Calculated properties

amorphous Ge24Sb10Ga8Se58; HSE (remark: a learned potential made the glass); calculated gap without tail states 1.99 eV
a-Sn–Ge–Te–S (14 at.% Sn, 47 at.% Ge, 15 at.% Te and 24 at.% S); r2SCAN with HSE06's shift (remark: a learned potential made the glass; this method failed a lab check: Tauc gap, between like materials); calculated Tauc gap 0.586 eV